First-principles data

Compound	Space group	Theory	Energy of formation [eV per atom]	experiment
Pd2PtH2	I4/mmm	r2SCAN	-0.03	-
ScIrH3	No. 63	PBEsol	-0.65	-
Bi8Te3	No. 166	rev-vdW-DF2	-0.10	-
LaPtH4	Immm	r²SCAN+rVV10	-0.63	-
K2NaBF6	No. 225	HSE06	-2.71	-
GaTiO3I	No. 148	r2SCAN	-2.34	-
SrAsH	R3m	r2SCAN	-0.88	-
cadmium germanium nitride (CdGeN2)	No. 29	r2SCAN	-0.10	-
Pb2TiSnO6	No. 107	HSE06	-1.85	-
BeB2C	No. 166	r2SCAN	0.71	-
Y4H5	No. 111	r2SCAN	-0.64	-
NbCO4	No. 35	r²SCAN+D4	-2.15	-
ZnGe2P2Se2	No. 6	optB86b-vdW	-0.14	-
K2Ta3O4F9	P-6m2	r2SCAN	-3.34	-
tungsten trioxide (WO3)	No. 161	r2SCAN	-2.31	WO3 (P21/c): formation enthalpy -201.45 kcal/mol (298 K, yellow form)
Cs2PtC2	P-3m1	r2SCAN	-0.18	-